Calculated properties

With transition-state theory on rev-vdW-DF2//r²SCAN+rVV10, we obtain for the reaction O-H* + Si2Cl6 → O-Si(SiCl3)Cl2* + HCl (first ligand exchange; SiCl3 = trichlorosilyl) on Ge(100)-(2×1) with one OH and one H per dimer, all OH on the same side of the dimer row (in-plane supercell area 1.28 nm²) (remark: r2SCAN+rVV10 missed its lab check on barriers; a barrierless path may exist; a lower path may exist) a log₁₀ of the rate of crossing the barrier from the gas, per free site, in s⁻¹, at p = 1 Torr and T = 100 °C of 3.8, a log₁₀ of the rate of crossing the barrier from the gas, per free site, in s⁻¹, at p = 1 Torr and T = 200 °C of 2.9, a log₁₀ of the rate of crossing the barrier from the gas, per free site, in s⁻¹, at p = 1 Torr and T = 300 °C of 2.3 and a log₁₀ of the rate of crossing the barrier from the gas, per free site, in s⁻¹, at p = 1 Torr and T = 400 °C of 1.9.